crystal, space group, theory, net magnetization [μB per atom]
InPuSn2Cl8, P-1, r²SCAN+rVV10, 0.4
Tc(SeO3)2, "P21/c, monoclinic", r2SCAN meta-GGA, 0.0
cobalt tantalum oxide (CoTa2O6), "P321, trigonal", r²SCAN+U, 0.1
KFeTiSe3, P21/m, r2SCAN meta-GGA, 0.5
lithium cadmium uranium sulfide (Li2CdUS4), "P2/m, monoclinic", r2SCAN meta-GGA, 0.2
vanadium tungsten sulfide (V3WS6), "P6322, hexagonal", r2SCAN meta-GGA, 0.0
titanium niobium antimonide (Ti3NbSb), "P-1, triclinic", r2SCAN meta-GGA, 0.0
intermetallic NiCuAu, "Cmcm, orthorhombic", r2SCAN meta-GGA, 0.1
intermetallic FeRuRhGa, "F-43m, cubic", r2SCAN meta-GGA, 1.0
rubidium magnesium palladium chloride (RbMgPdCl6), "C2, monoclinic", r²SCAN+rVV10, 0.1
lanthanum zirconium rhodium antimonide (La2ZrRh4Sb3), "P-4m2, tetragonal", r2SCAN meta-GGA, 0.0
CdCoGe2O6, "C2/c, monoclinic", r²SCAN+U, 0.0
intermetallic YbNi3Ga2, "P6/mmm, hexagonal", r2SCAN meta-GGA, 0.0
CuTeF6, "Cc, monoclinic", r²SCAN+U, 0.0
sodium zinc fluoride (Na3ZnF6), "P21/c, monoclinic", r2SCAN meta-GGA, 0.1
RbVSe2, Fddd, r²SCAN+rVV10, 0.0